Simulation summary

Ta atom inserted into amorphous SiO₂, charge +2, mean over cells' lowest sites | DFT (r2SCAN) (remark: a learned potential made the glass) | Ta Bader charge 2.50 e | total magnetization 1 μB
bare Ta(110), surface Ta atom (bonded to H and 10 Ta, and to C of the adsorbate; 0.1 Å above the adsorbate-free surface's top heavy atom; one of 3 alike) beside reacted InMe3 (split into CH3In (on Ta) and 2 × CH3 (on Ta)), coverage 0.81 per nm² | r2SCAN on r2SCAN+rVV10 geometries (remark: other products may be lower) | Bader atomic charge q(Ta) in the electronic ground state 0.13 e | Bader charge on Ta in the core-hole state, including the charge of the hole -0.58 e
clean c-TaN(100) with a distorted structure, surface Ta atom (bonded to 5 N, and to Pt of the adsorbate; 0.5 Å below the adsorbate-free surface's top heavy atom) beside intact adsorbed Pt(MeCp)Me3, coverage 0.65 per nm² | r2SCAN on r2SCAN+rVV10 geometries (remark: the thin slab distorts; the surface is metastable, as it has a lower form; partly dissociated, with a bond stretched by over 18%) | Bader atomic charge q(Ta) in the electronic ground state 1.97 e | Bader charge on Ta in the core-hole state, including the charge of the hole 1.46 e
pristine (1̄11) facet of m-ZrO₂, Ta atom (bonded to 5 Cl, and to O of the surface) of intact adsorbed TaCl5, coverage 0.75 per nm² | r2SCAN on r2SCAN+rVV10 geometries | Bader atomic charge q(Ta) in the electronic ground state 2.62 e | Bader charge on Ta in the core-hole state, including the charge of the hole 2.34 e | ΔN_Bader of the adsorbate (core-hole state minus ground state, overestimates charge transfer) 0.39